First-principles data

PET-OMat-S (machine-learned potential) run on rhombohedral Al8PAs5Sb2 (space group R3m), +0.5% (11-20) biaxial strain finished: volume = 24.9 Å³ per atom